formula; space group; theory; volume [Å³/atom]
Ba3Ir2O9; P-3m1; HSE06; 14.6
Na5WSbSe2S6; I-4; r²SCAN; 26.1
MgAg7BeIn23As16Se16; P1; r²SCAN; 27.8
RuIrZn6; Fm-3m; r²SCAN; 13.4
Sc2Ti3C2N3; I4/mmm; r²SCAN; 10.5
ScZrTi6N8; Fm-3m; r²SCAN; 10.1
ScIr2Al; Fm-3m; r²SCAN; 14.9
Ti2CuAuSi2; Immm; r²SCAN; 14.9